La₂IrCu₃ [Fmmm, No. 69] was studied in r²SCAN, where its ε_2 at 3 eV excluding the intraband (Drude) term equals 15 and its ε_2 at 5 eV excluding the intraband (Drude) term equals 5.6. Within r²SCAN, Sc₂Cu [Cmcm, No. 63] is found to have an energy width ΔE of the hyperbolic window of 0.00 eV and a mean ε2 over 800–2500 nm (interband only, no Drude term) of 32. Within r²SCAN, Zr3Ir2PdIn2Al [Amm2] is found to have a CIE L* of 78, a CIELAB a* of 0.00, a CIELAB b* of 1 and a C* of 1. Ba₃Sr₅MnTi₇O₂₄ [Cm, No. 8] was studied in r2SCAN+U shifted to the HSE06 gap, where its E_onset (direct absorption, α = 1/μm) equals 3.54 eV, its calculated offset of the absorption onset above the band gap equals 0.36 eV, its E_onset (direct absorption, α = 10/μm) equals 3.97 eV, its absorption coefficient at 589 nm from direct transitions equals 0.00 per μm and its limiting efficiency of a 0.5-micrometre-thick solar cell based on the direct absorption spectrum equals 1.1 %. Within HSE, CaP₄O₁₁ [P2₁/c, No. 14] is found to have a calculated minimum vertical gap between the valence and conduction bands of 7.44 eV and a bandgap calculated with spin–orbit coupling (SOC) of 7.42 eV. Within HSE, K₃SrF₇ [Cm, No. 8] is found to have a max abs(m) in F atomic spheres of 0.48 Bohr magnetons. Within r²SCAN, Sr₅In₂Ga [Pbam, No. 55] is found to have a net magnetic moment μ of 0.00 Bohr magnetons per atom. thallium(I) tungstate (Tl₂WO₄) [P3̄m1, No. 164] was studied in r2SCAN shifted to the HSE06 gap, where its E_onset (direct absorption, α = 1/μm) equals 4.41 eV, its calculated offset of the absorption onset above the band gap equals 0.22 eV, its E_onset (direct absorption, α = 10/μm) equals 4.44 eV, its absorption coefficient at 589 nm from direct transitions equals 0.00 per μm and its limiting efficiency of a 0.5-micrometre-thick solar cell based on the direct absorption spectrum equals 0.0 %.